## N2 adsorbed on the Si-terminated (112) surface of tetragonal MoSi2
optB88-vdW//rev-vdW-DF2 results
remark: the same calculation in rev-vdW-DF2 missed its lab check on binding energies
adsorption Gibbs free energy ΔG_ads(T, p) at T = 200 °C and p = 10 Pa, harmonic approximation: 0.71 eV
adsorption Gibbs free energy ΔG_ads(T, p) at T = 300 °C and p = 10 Pa, harmonic approximation: 0.88 eV
adsorption Gibbs free energy ΔG_ads(T, p) at T = 400 °C and p = 10 Pa, harmonic approximation: 1.05 eV

## adsorbed AlCl on Rh(211)
rev-vdW-DF2 results
remark: this method missed its lab check on binding energies
adsorption Gibbs free energy ΔG_ads(T, p) at T = 200 °C and p = 10 Pa, harmonic approximation: -2.86 eV
adsorption Gibbs free energy ΔG_ads(T, p) at T = 300 °C and p = 10 Pa, harmonic approximation: -2.63 eV
adsorption Gibbs free energy ΔG_ads(T, p) at T = 400 °C and p = 10 Pa, harmonic approximation: -2.39 eV

## Al(acac)(CH3)2* on Mo(111), acac: acetylacetonate
rev-vdW-DF2 results
remark: this method missed its lab check on binding energies
adsorption Gibbs free energy ΔG_ads(T, p) at T = 200 °C and p = 10 Pa, harmonic approximation: -1.52 eV
adsorption Gibbs free energy ΔG_ads(T, p) at T = 300 °C and p = 10 Pa, harmonic approximation: -1.19 eV
adsorption Gibbs free energy ΔG_ads(T, p) at T = 400 °C and p = 10 Pa, harmonic approximation: -0.86 eV

## BH2OC(CH3)(CHC(CH3)(O)) on Ru(10-15)
RPBE//rev-vdW-DF2 results
remark: the same calculation in rev-vdW-DF2 missed its lab check on binding energies
adsorption Gibbs free energy ΔG_ads(T, p) at T = 200 °C and p = 10 Pa, harmonic approximation: 0.27 eV
adsorption Gibbs free energy ΔG_ads(T, p) at T = 300 °C and p = 10 Pa, harmonic approximation: 0.58 eV
adsorption Gibbs free energy ΔG_ads(T, p) at T = 400 °C and p = 10 Pa, harmonic approximation: 0.88 eV

## Si-terminated C49-TiSi2(021) slab (cell edges a < c < b) with adsorbed C2H6
rev-vdW-DF2 results
remark: this method missed its lab check on binding energies
adsorption Gibbs free energy ΔG_ads(T, p) at T = 200 °C and p = 10 Pa, harmonic approximation: 0.73 eV
adsorption Gibbs free energy ΔG_ads(T, p) at T = 300 °C and p = 10 Pa, harmonic approximation: 0.91 eV
adsorption Gibbs free energy ΔG_ads(T, p) at T = 400 °C and p = 10 Pa, harmonic approximation: 1.09 eV